Simulation summary

tetragonal NaGa4 in I4/mmm by HSE06 → E_form -0.15 eV/atom
orthorhombic CsFePdF6 in Pmmm by r2SCAN+U → E_form -2.29 eV/atom
trigonal Tl3GaCl5 in P321 by PBE → E_form -1.04 eV/atom
monoclinic RbCrCl3 in P21/c by r2SCAN+rVV10 → E_form -1.83 eV/atom
tetragonal Cs2InCl5 in P4/mmm by r2SCAN+rVV10 → E_form -1.97 eV/atom
LuCoGaO4 in R3m by r2SCAN+U → E_form -2.54 eV/atom
HfPtCu in Cmcm by r2SCAN → E_form -0.82 eV/atom
orthorhombic Pt2ZrSi in Cmcm by r2SCAN → E_form -1.14 eV/atom
triclinic Mn3Fe3W2O12 in P1 by r2SCAN+U → E_form -1.95 eV/atom
rhombohedral Al3RhO6 in R3 by r2SCAN+rVV10 → E_form -2.72 eV/atom
rhombohedral Na3Ni4Se8 in R-3m by r2SCAN+rVV10 → E_form -0.58 eV/atom
tetragonal Cs2AgInBr6 in P4/mmm by HSEsol → E_form -1.26 eV/atom